Q: What does r2SCAN on HSE06 geometries give for vanadium (V, which isn't a vacancy) on Al's site in wurtzite AlN (P63mc) (charge +1, spin 1/2, about Cs symmetry, nucleus: N with 1 V at 1.87 Å and 3 Al at 1.92 to 1.96 Å, 1.87 Å from the atom with the most spin) (remark: sensitive to the k-mesh; in a test radical the isotropic part was over 25% off the all-electron value)?
A: The ¹⁴N Fermi contact hyperfine constant is -3.65 MHz and the ¹⁴N anisotropic hyperfine constant b (A∥ = a + 2b) is 1.17 MHz.